Simulation summary

Compound & Symmetry & System & Method & Remark & Result & experiment \\
\hline
Au1 Ga1 Mg4 Si1 & #123 & - & r2SCAN, for the best-conducting or the mean polarisation & above a zero of ε1 at 1.76 eV that is too damped to count & energy of the lowest plasmon for the best-conducting or the mean polarisation 13.02 eV & - \\
Cs2 I5 Na1 Te1 Zr1 & #79 & - & r2SCAN+rVV10 & - & volume 41.8 Å³ per atom & - \\
(110) Pa1 Sn4 surface & #87 & - & PBEsol & - & work function 4.32 eV & - \\
Cd1 O6 Sn2 Sr1 & #2 & - & HSE06 & - & theoretical least direct gap 3.54 eV; theoretical band gap with spin-orbit coupling 3.49 eV; density 6.40 g/cm³; energy above competing phases 38 meV/atom & - \\
tetragonal triiron boride & #82 & - & r²SCAN & - & largest atomic moment 2.65 μB; magnetisation 2.16 T; size of the spin polarisation at Fermi level 33 %; lead of parallel spins over the best other order 126 meV per magnetic atom & saturation magnetisation 1.61 T (tetragonal, 298 K) \\
(101̄1) Al1 Sb1 Te1 Zn1 surface & #160 & - & r2SCAN+rVV10 & may be polar & surface energy 0.80 J/m² & - \\
Hg1 S2 Ta1 & #187 & - & r2SCAN+rVV10, with independent particles & - & film's extinction coefficient k at 193 nm 1.66; film's refractive index n at 193 nm 2.34; thickness for an optical density of 3 at 193 nm 63 nm & - \\
Al2 Ge1 In2 Te4 & #5 & - & r2SCAN+rVV10 & - & volume 31.7 Å³ per atom & - \\
strontium iodate (Sr(IO₃)₂) & #4 & - & r2SCAN+rVV10 & - & formation energy -1.16 eV per atom & Sr(IO3)2 (P-1): formation enthalpy -1019.2 kJ/mol (298 K) \\
As1 Hg1 P1 & #33 & - & r²SCAN & - & net magnetic moment 0.00 μB per atom & - \\
Al2 Bi1 Sb1 & #115 & temperature: 300 & Boltzmann equation in PET-MAD, on a structure that the potential relaxed and DFT didn't & - & share of the lattice thermal conductivity that is tunnelling between modes at 300 K by the Boltzmann equation in a learned potential 0.11 %; share of the heat-carrying phonons' scattering that is by four-phonon collisions at 300 K by the Boltzmann equation in a learned potential 17.6 %; free path beyond which half of the heat is carried at 300 K by the Boltzmann equation in a learned potential 221.6 nm; lattice thermal conductivity along a at 300 K by the Boltzmann equation in a learned potential 24.30 W/(m K); lattice thermal conductivity along b at 300 K by the Boltzmann equation in a learned potential 24.30 W/(m K); lattice thermal conductivity along c at 300 K by the Boltzmann equation in a learned potential 20.64 W/(m K) & - \\
Al2 Ga1 In1 Sb4 & #82 & - & r2SCAN+rVV10 & - & formation energy -0.21 eV per atom & - \\
triclinic RhBi₂ & - & - & optB86b-vdW & - & density 11.31 g/cm³; energy above competing phases -56 meV/atom; states at Fermi level 0.24 per eV per atom & RhBi2 (α, P21/c): density 12.06 g/cm³ (powder, 293 K, annealed at 250 C, immersion in CCl4) \\
RaTe & Fm-3m & - & HSE06 & - & theoretical least direct gap 2.80 eV & - \\
barium hafnium sulfide (BaHfS₃) & #148 & (011̄2) surface plane & r²SCAN & - & surface energy 0.38 J/m² & - \\
NiAu2GeO4 & P2/m & - & r2SCAN+U & - & net magnetic moment 0.00 μB per atom & - \\
F12 Ga1 Mn2 Na5 & #2 & - & HSE06, on the structure from r2SCAN+U & - & electronic permittivity 2.00 & - \\
CuPt3O4 & Cmmm & (201) surface & r2SCAN+rVV10 & - & work function 5.53 eV & - \\
C4 Mo1 Sc2 V1 & #194 & - & r²SCAN & - & formation energy -0.55 eV per atom & - \\
Al1 In1 P2 & #115 & - & DD-r2SCANH with spin-orbit coupling & - & excess of the least direct gap over the band gap by DD-r2SCANH 0.26 eV & - \\
Cs2 Ge2 Hf1 O6 & #166 & - & HSE06 & - & theoretical least direct gap 4.97 eV; theoretical band gap with spin-orbit coupling 4.96 eV & - \\
Ba2UO5 & Pnma & - & r2SCAN+U & - & bulk modulus 67 GPa & - \\
Zr2Nb4In & I4/mmm & - & r2SCAN with the coupling to phonons & - & Sommerfeld coefficient γ in r2SCAN 42.50 mJ/(mol K²) & - \\
Ba1 Ga1 Zn1 & #191 & - & r²SCAN & - & density 5.25 g/cm³; energy above competing phases 33 meV/atom; cohesive energy 2.50 eV/atom; states at Fermi level 0.61 per eV per atom & - \\
GaO & Pbca & (001) surface & r²SCAN & - & ionization potential 5.95 eV & - \\
As4 Ba4 Zr1 & #14 & - & r²SCAN & - & shear modulus 13 GPa; Young's modulus 35 GPa & - \\
C1 Hf2 N1 & #141 & - & r²SCAN & - & volume 12.0 Å³ per atom & - \\
LiBiS2 & R-3m & - & r²SCAN & - & bulk modulus 46 GPa & - \\
nitrogen(III) fluoride (NF₃) & #217 & - & rev-vdW-DF2 & - & density 1.61 g/cm³; energy above competing phases 10 meV/atom & - \\
Al1 La1 O6 Sr1 Ti1 & #216 & - & r²SCAN & - & bulk modulus 199 GPa & - \\
InSiTe3 & R-3 & temperature: 600, bands: hse06, doping: 19 & Boltzmann transport at a constant relaxation time (r2SCAN's bands fitted to HSE06's, with spin-orbit coupling) & - & Seebeck coefficient with 10¹⁹ electrons per cm³ at 600 K from the bands alone -439 μV/K; conductivity mass with 10¹⁹ electrons per cm³ at 600 K 0.55 mₑ; complexity factor with 10¹⁹ electrons per cm³ at 600 K 4.6; peak power factor with electrons at 600 K for 10 fs 35.3 μW/(cm K²); peak power factor with electrons at 600 K for 10 fs along the best axis 45.0 μW/(cm K²); ratio of the best axis's peak power factor with electrons at 600 K to the worst axis's at that doping 2.8 & - \\
Ir2 O12 Sm5 & #88 & temperature: 300 & Boltzmann equation in PET-OMat, on a structure that the potential relaxed and DFT didn't & - & mean lattice thermal conductivity at 300 K by the Boltzmann equation in a learned potential 0.89 W/(m K); lattice thermal conductivity in its best direction at 300 K by the Boltzmann equation in a learned potential 0.91 W/(m K); lattice thermal conductivity in its worst direction at 300 K by the Boltzmann equation in a learned potential 0.85 W/(m K); ratio of the best direction's lattice thermal conductivity to the worst's at 300 K by the Boltzmann equation in a learned potential 1.07; mean lattice thermal conductivity with one isotope of each element at 300 K by the Boltzmann equation in a learned potential 0.89 W/(m K); mean width of the phonons, as a share of their frequency, at 300 K by the Boltzmann equation in a learned potential 6.16 % & - \\